First-principles data

At the r²SCAN level, a lanthanum-on-strontium substitution in hexagonal SrPt2Zn3 (#191) (site fraction 1/6) shows an electronic density of states near the Fermi level (within about 0.4 eV) of 0.368 states/eV per atom.
At the TASK level, a hafnium-on-yttrium substitution in orthorhombic YFeIn5 (#47) (site fraction 1/4) shows an electronic density of states near the Fermi level (within about 0.4 eV) of 0.345 states/eV per atom, a net spin magnetisation per cell of 0.000 μB and a maximum atom-resolved spin moment of 2.664 μB.
According to r2SCAN+rVV10, a molybdenum-on-tantalum substitution in cubic Ba2TiTaO6 (#225) (site fraction 1/4) has an electronic density of states near the Fermi level (within about 0.4 eV) of 0.158 states/eV per atom and a maximum atom-resolved spin moment of 1.569 μB.
At the HISS level, a neutral nitrogen-site vacancy (site 2 of 3) in trigonal Zr5TiN6 (#164) (supercell of 36 atoms) shows an electronic density of states near the Fermi level (within about 0.4 eV) of 0.302 states/eV per atom.
At the GGA-PBEsol level, Sc2BiS (R-3m) shows an electronic density of states near the Fermi level (within about 0.4 eV) of 0.608 states/eV per atom.
According to N12, orthorhombic Ti3Mo2Si3 (#38) has an electronic density of states near the Fermi level (within about 0.4 eV) of 0.795 states/eV per atom.
At the GGA-PBEsol level, a neutral titanium-site vacancy in cubic TiMoMn4 (#216) (supercell of 24 atoms) shows an electronic density of states near the Fermi level (within about 0.4 eV) of 1.367 states/eV per atom.
At the r2SCAN+SOC level, neutral antisite tin on the indium sublattice (site 1 of 3) in tetragonal Sr2Ag3In4Sn (#115) (supercell of 30 atoms) shows an electronic density of states near the Fermi level (within about 0.4 eV) of 0.368 states/eV per atom.
At the HSE12s level, monoclinic Ca6ZnAl (#12) shows an electronic density of states near the Fermi level (within about 0.4 eV) of 0.658 states/eV per atom.
According to rVV10, a neutral sulfur-site vacancy (site 3 of 4) in hexagonal TaNb2WS8 (#187) (supercell of 48 atoms) has an electronic density of states near the Fermi level (within about 0.4 eV) of 0.475 states/eV per atom.
According to r2SCAN+D3(BJ)-ATM+SOC, a nitrogen-on-tellurium substitution in rock-salt GaTe (#225) (site fraction 1/16) has an electronic density of states near the Fermi level (within about 0.4 eV) of 0.367 states/eV per atom.
According to r2SCAN+rVV10, tetragonal Ni2CuAl4 (#139) has an electronic density of states near the Fermi level (within about 0.4 eV) of 0.386 states/eV per atom.
According to r²SCAN, Zn substituting for Fe in FePt2Ni (P4mm) (1 in 8) has an electronic density of states near the Fermi level (within about 0.4 eV) of 0.793 states/eV per atom, an electron spin polarization in an energy window around EF of -47.56 %, a net spin magnetisation per cell of 32.74 μB and a maximum atom-resolved spin moment of 3.282 μB.
According to rev-vdW-DF2, a neutral zirconium-site vacancy in monoclinic ordered Hf1.5Zr0.5N (#12) (supercell of 36 atoms) has an electronic density of states near the Fermi level (within about 0.4 eV) of 0.673 states/eV per atom.
According to r²SCAN, a tin-on-bismuth substitution (site 1 of 2) in hexagonal Ni2InBi (#187) (site fraction 1/9) has an electronic density of states near the Fermi level (within about 0.4 eV) of 0.609 states/eV per atom.
According to GGA-PBEsol, a neutral iridium-site vacancy in tetragonal IrPt (#129) (supercell of 32 atoms) has an electronic density of states near the Fermi level (within about 0.4 eV) of 1.085 states/eV per atom.
According to r2SCAN+D3(BJ)-ATM, hexagonal Nb2MoVS8 (#187) has an electronic density of states near the Fermi level (within about 0.4 eV) of 0.278 states/eV per atom, an electron spin polarization in an energy window around EF of -36.10 % and a maximum atom-resolved spin moment of 1.014 μB.
At the OFR2 level, a neutral antimony-site vacancy in trigonal Zr6GeSb2 (#157) (supercell of 27 atoms) shows an electronic density of states near the Fermi level (within about 0.4 eV) of 0.663 states/eV per atom.
According to r²SCAN, a tin-on-germanium substitution (9-fold site) in orthorhombic Y5Ge6 (#65) (site fraction 1/18) has an electronic density of states near the Fermi level (within about 0.4 eV) of 0.417 states/eV per atom.
According to r²SCAN, a neutral lanthanum-site vacancy in hexagonal LaCu2Al3 (#191) (supercell of 72 atoms) has an electronic density of states near the Fermi level (within about 0.4 eV) of 0.298 states/eV per atom.
According to HSE06, CrB-type MnB has an electronic density of states near the Fermi level (within about 0.4 eV) of 0.264 states/eV per atom, an electron spin polarization in an energy window around EF of -22.44 % and a maximum atom-resolved spin moment of 3.174 μB.
At the r²SCAN level, Ag substituting for Pd in Mg5PdZn2 (Fmmm) (1 in 8) shows an electronic density of states near the Fermi level (within about 0.4 eV) of 0.301 states/eV per atom.
At the MVS level, MnGa3 (P42/mnm) shows an electronic density of states near the Fermi level (within about 0.4 eV) of 0.279 states/eV per atom, an electron spin polarization in an energy window around EF of 7.31 % and a maximum atom-resolved spin moment of 1.280 μB.
According to vdW-DF-cx, a germanium-on-aluminum substitution (site 2 of 7) in orthorhombic Ni4Cu3Al7 (#38) (Ge doping level: 7.14%) has an electronic density of states near the Fermi level (within about 0.4 eV) of 0.285 states/eV per atom.